Computed values

compound	space group	case	method	remark	highest zone-center phonon [cm⁻¹]
AlAs$_2$In$_2$N	P3m1	on the lattice of In2AlNSb2	DFT-r2SCAN	without LO-TO splitting	607
CSi$_7$	Amm2	+2.25% shear strain between [100] and [001]	DFT-r2SCAN	without LO-TO splitting	628